rev-vdW-DF2 predicts that the band of the bend of OH bonded to Si (the lower in wavenumber of 2 such; 3 modes per cell) at the reacting site before the step O-H* + O-Ru(C5H5)* → (O)2Ru* + CpH (earlier: RuCp2 binds at O-H and loses Cp as CpH) on amorphous SiO₂ with a surface OH density of 4.1 nm⁻² (lateral cell size 1.5 nm²) (remark: such values missed their lab check in r2SCAN+rVV10; one small patch, and a learned potential made the glass) has a harmonic wavenumber (intensity-weighted mean) of 840 cm-1.